Formula; Symmetry; Functional; Net magnetic moment [μB per atom]
Nb2ReRu; Fm-3m; r²SCAN; 0.00